crystal & symmetry & case & theory & remark & result & lab value \\
\hline
Fe2NiAlC & P4/mmm & - & PBEsol & - & magnetic moment 0.38 μB per atom & - \\
Au8Li & I4/mmm & - & MACE-MPA-0 (machine-learned potential) & - & lowest optical phonon at the zone centre (negative if imaginary) 54.48 cm⁻¹ & - \\
BaSrZr$_2$O$_6$ & Amm2, No. 38 & - & PBEsol & - & density 5.808 g/cm³; mean distance to the nearest neighbour 2.208 Å; lattice constant a 8.309 Å; lattice constant b 5.878 Å; lattice constant c 5.894 Å; mean distance from the Sr site to its first shell of neighbours 2.695 Å & - \\
TaRuFeIn & F-43m, No. 216 & - & HISS & - & volume 14.8 Å³ per atom & - \\
L12 VPd$_3$ & - & - & PBEsol & doubtful & mean Fermi velocity 2.113 10⁵ m/s & - \\
ZnS & P6$_3$mc, No. 186 & uniaxial strain ∥ [1-100]: +2.25% & HSE06 & - & theoretical smallest direct gap 3.309 eV & unstrained ZnS (sphalerite, F-43m): band gap = 3.6 eV \\
BaSbAs & P21/m & -0.5% uniaxial strain along [001] & PBEsol & doubtful & density of states within about 0.2 eV of the Fermi level 0.321 states/eV per atom & - \\
MgHgS2 & Cm & +2% biaxial strain in the (001) plane & PBEsol & - & volume 24.2 Å³ per atom & - \\